Simulation summary

Q: What does transition-state theory on ωB97M-V//r2SCAN+rVV10 give for the reaction Ge-H* + SiMe3(NMe2) → Ge-SiMe3* + HNMe2 (SiMe3(NMe2) = (dimethylamino)trimethylsilane) on 2×1 reconstruction of the Si0.5Ge0.5 (100) surface terminated with one hydrogen per dimerized atom (1.22 nm² periodic slab, gas held at 10 Pa) (remark: not checked against measurements; one random arrangement of the alloy)?
A: The log10 of the rate coefficient for desorption of the gaseous product in s⁻¹ at 250 °C is 13.0.

Task: estimate the r2SCAN on HSE06 geometries result for a hydrogen interstitial next to a hydrogen interstitial in ferroelectric orthorhombic hafnia (charge +1, spin 1/2, about C1 symmetry, nucleus: O with 4 Hf at 2.11 to 2.29 Å, 2.66 Å from the atom with the most spin) (remark: this charge is never the stable one; the electron may be partly the host's own).
Answer: ¹⁷O nuclear quadrupole coupling e²Qq/h 1.02 MHz and atomic spin population (Voronoi partitioning) 0.071 electrons

Task: estimate the PBEsol ΔSCF on r2SCAN+rVV10 geometries result for a C atom (bonded to 2 H and C, and to Ru of the surface; one of 2 alike) of intact adsorbed C2H4 on 0.25 ML O(hcp)/Ru(0001)-(2×2) (θ = 0.99 nm⁻²) (remark: not checked against measurements).
Answer: ΔBE(C 1s) vs. C bonded to 2 H and C in C2H4(g) after adding Φ of the adsorbate-free surface -2.04 eV

Q: What does BEEF-vdW on rescaled rev-vdW-DF2 geometries give for substitutional Pt on one Si site 5.6 Å below the Si-terminated ZrSi2(021) surface (axes c < a < b) (remark: the same calculation in rev-vdW-DF2 missed its lab check on pure metals)?
A: The formation energy of substitutional Pt on the Si site (referenced to the elemental solids) is 0.44 eV.